First-principles data

Compound  Symmetry  Case  Method  Electron affinity [eV]
rhombohedral I2RbTl (10-10) surface  R-3m  8.7-Å-thick slab  optB88-vdW  2.82